Simulation summary

- Li3LuO3 (P21/m, #11): r2SCAN meta-GGA magnetic moment per atom 0.00 μ_B/atom
- Ca5YWO5NF6 (P1): r2SCAN+rVV10 magnetic moment per atom 0.00 μ_B/atom